Calculated properties

We ran r²SCAN on Po1 Yb1 (Fm$\bar{3}$m) (remark: doubtful) and found that its E$_{form}$ is -1.5 eV/atom.
We ran r²SCAN on Ba1 La1 O6 Ru1 Sr1 (F$\bar{4}$3m) (remark: not the ground state) and found that its E$_{form}$ is -2.6 eV/atom.
We ran PET-OMat-S (machine-learned potential) on Cu1 Nb4 Te8 (F$\bar{4}$3m) and found that its E$_{form}$ is -0.4 eV/atom.
When Ca5 In4 Sn1 (P4/mmm) is calculated with GGA-PBEsol, the E$_{form}$ is -0.5 eV/atom.